Simulation summary

Task: estimate the r²SCAN result for CaAg6Pb2 in P4/mmm (remark: doubtful: the k-mesh, or the interpolation on it, may be too coarse).
Answer: N(E) within ~0.2 eV of EF 0.337 states/eV per atom

Q: What does PBEsol give for ReAu3Cu in C2/c (biaxially strained by -3% in the (100) plane, cell otherwise fixed)?
A: The N(E) within ~0.2 eV of EF is 0.927 states/eV per atom, the maximum spin magnetic moment on a single atom is 0.000 μB and the direction-averaged in-plane stress σip (positive for tension) is -16.27 GPa.

Task: estimate the AM05 result for In6Ag2Ga in P-3m1 (on the lattice of Mg6Ag2Ga).
Answer: N(E) within ~0.2 eV of EF 0.333 states/eV per atom

Q: What does PBEsol give for ZrNbCN in Pmma (ε_biax = -0.5% in the (001) plane)?
A: The N(E) within ~0.2 eV of EF is 0.231 states/eV per atom, the E_strain is 1.229 meV per atom and the direction-averaged in-plane stress σip (positive for tension) is -3.252 GPa.